Computed values

Within r²SCAN, the (110) facet of Z phase (TaCrN) (8.5 Å thick) is found to have an electron work function of 3.7 eV.
A (100)-oriented film of Co2Pd2Ni5 (thickness t ≈ 10 Å (ordered-cell indices)) was studied in PBEsol, where its electron work function equals 4.6 eV.
P replacing Se in a sheet of TeSe2 (1/24 substitution) was studied in PBEsol, where its electron work function equals 5.2 eV.
Within AM05, the (100) surface of Ba4Sr4Ca5 (I4/m) (7.4 Å film) is found to have an electron work function of 0.6 eV.
Within HISS, a (001) film of Au3Ag6In2 (about 10 Å thick (on the ordered crystal's own axes), with Bi for the outermost Ag) (remark: doubtful) is found to have an electron work function of 4.0 eV.
Hf3Zr2C2N3(110) surface (I4mm) (4.6 Å thick) was studied in PBEsol (remark: doubtful: the k-mesh, or the interpolation on it, may be too coarse), where its electron work function equals 2.7 eV.
A neutral Ti-on-Hf antisite in a sheet of HfTiSSe3 (36-atom cell) was studied in PBEsol, where its electron work function equals 5.4 eV.
Within HISS, In3PAs2(10-10) surface (P-3m1) (6.8 Å thick) is found to have an electron work function of 4.4 eV.
AuCuIn4(101) surface (P4/mmm) (11.1 Å thick) was studied in HSE06, where its electron work function equals 4.1 eV.
The (11-20) surface of ScIn2AlN4 (R3m) (4.7 Å film) was studied in r²SCAN, where its electron work function equals 4.4 eV.
Within PBEsol, a (0001)-oriented film of Ni2Sn3 (ca. 11 Å thick, outermost nickel exchanged for gold) is found to have an electron work function of 4.3 eV.
The (11-20) surface of NbV2C2 (R-3m) (7.5 Å film) was studied in r²SCAN (remark: doubtful), where its electron work function equals 3.6 eV.
Within SOGGA, WCo2Al(110) surface (P4/mmm) (7.6 Å thick) is found to have an electron work function of 4.8 eV.
Within N12, MgLaNi2P2(11-20) surface (P-3m1) (4.0 Å thick) is found to have an electron work function of 3.2 eV.
An atomically thin sheet of ReOF2 was studied in optB88-vdW, where its electron work function equals 7.2 eV.
The (11-20) surface of Au5CuSn6 (P-31m) (3.7 Å film) was studied in HSE06, where its electron work function equals 4.4 eV.
Nb5Cu(110) surface (P4/mmm) (4.7 Å thick) was studied in r2SCAN+SOC, where its electron work function equals 4.4 eV.
Within AM05, Pd5AgZn4(101) surface (P4/mmm) (11.4 Å thick) is found to have an electron work function of 3.8 eV.
FeCo2Ni2(11-20) surface (R3m) (3.7 Å thick) was studied in r²SCAN, where its electron work function equals 4.2 eV.
Within PBEsol, the (010) surface of IrCo2Cu2Al5 (C2/m) (6.0 Å film) is found to have an electron work function of 4.7 eV.
Within OFR2, Pd3Cu2In(010) surface (Cmmm) (18.5 Å thick) is found to have an electron work function of 4.5 eV.
A (010)-oriented film of MgZrNi2 (around 10 Å in thickness, indices relative to the ordered structure's axes, outermost Mg exchanged for Zn) was studied in BEEF-vdW, where its electron work function equals 4.0 eV.
Li8Pb3(110) surface (C2/m) (8.1 Å thick) was studied in r2SCAN+rVV10+SOC, where its electron work function equals 3.7 eV.
Within HSE06, the (10-10) surface of La3RhPt2Sn3 (P-62m) (6.6 Å film) is found to have an electron work function of 2.8 eV.
WMoPt4(110) surface (P4/mmm) (7.8 Å thick) was studied in r²SCAN, where its electron work function equals 5.0 eV.
The (100) surface of Pd5Au2Te (I4/mmm) (10.2 Å film) was studied in HSE06, where its electron work function equals 4.9 eV.
Pt7Ag6(10-11) surface (R-3m) (13.5 Å thick) was studied in LDA, where its electron work function equals 5.0 eV.
A (11-20)-oriented film of Zr4GeC2As (ca. 8 Å thick, outermost zirconium exchanged for scandium) was studied in PBEsol, where its electron work function equals 3.2 eV.
The (110) surface of MgScIrNi (F-43m) (11.0 Å film) was studied in vdW-DF3-opt2, where its electron work function equals 4.2 eV.
Within r²SCAN, CuO2Br(11-20) surface (R-3m) (6.3 Å thick) (remark: doubtful) is found to have an electron work function of 6.0 eV.
The (100) surface of NiCu2Al (I4/mmm) (5.3 Å film) was studied in r²SCAN, where its electron work function equals 4.6 eV.
The (110) surface of TiNb2Ru3 (P4/mmm) (8.6 Å film) was studied in r²SCAN, where its electron work function equals 4.4 eV.